First-principles data

Task: estimate the r2SCAN meta-GGA result for barium lead bismuth oxide (Ba2PbBiO6) (C2/m).
Answer: formation energy from the elements -1.96 eV/atom

Task: estimate the r2SCAN+rVV10 result for magnesium gallium tin nitride (MgGa2SnN4) (I-42m).
Answer: formation energy from the elements -0.59 eV/atom